Task: estimate the LDA result for BeZnTe2 [Pm] (Pm order with 50% unlike pairs) (remark: doubtful: it includes the strain energy of another functional's geometry).
Answer: energy relative to the Pna21 order 7.892 meV/atom

Task: estimate the PBEsol result for BeSiN2 [P3m1, trigonal].
Answer: energy relative to the Pna21 order 167.7 meV/atom

Q: What does Stillinger-Weber (force field) give for ordered Cd0.5Hg0.5S [P21, monoclinic]?
A: The energy relative to the Pna21 order is 0.013 meV/atom.